Calculated properties

According to hybrid DFT (HSE06), MoMnFeAl (P4mm) (+3.6% biaxial strain in the (100) plane) (remark: without LO-TO splitting) has a highest zone-center phonon of 345 cm-1.
According to vdW-DF-cx, trigonal IrPt2Al2 (P-3m1, No. 164) (under an applied pressure of 5 GPa) has a volume of 14.9 Å³/atom.
According to Stillinger-Weber (force field), monoclinic Cd4S3Te (Cm, No. 8) (-1.5% strain along [100], no Poisson relaxation) (remark: without LO-TO splitting) has a highest zone-center phonon of 372 cm-1.
According to vdW-DF3-opt1, tetragonal BaCuInSi2 (I-4m2, No. 119) (using the BaCuAlSi2 cell parameters) has a density of states within about 0.2 eV of the Fermi level of 0.204 states/eV per atom.
At the DFT (r2SCAN) level, orthorhombic TiV2Co6Sn3 (Immm, No. 71) (under an applied pressure of 4 GPa) shows a calculated band gap of 0.00 eV.
At the DFT (PBEsol) level, tetragonal Ir5Co (P4/mmm, No. 123) shows a density of states within about 0.4 eV of the Fermi level of 1.048 states/eV per atom, a spin polarisation near the Fermi level of -5.57 %, a highest zone-centre vibration of the computed cell of 256.0 cm⁻¹ and a largest spin moment on one atom of 1.230 μB.
At the DFT (PBEsol) level, tetragonal Sr2CdO3 (I4/mmm, No. 139) (under an applied pressure of 16 GPa) shows a change in volume of -11.31 %.
At the DFT (PBEsol) level, wurtzite CdO (P63mc) shows a lowest optical phonon at the zone centre (negative if imaginary) of 55.01 cm⁻¹, a mean lattice thermal conductivity at 300 K of 13.51 W/(m K), a lattice thermal conductivity across the c axis at 300 K of 11.85 W/(m K), a lattice thermal conductivity along the c axis at 300 K of 16.84 W/(m K) and a mean lattice thermal conductivity at 300 K with a single isotope of each element of 13.99 W/(m K).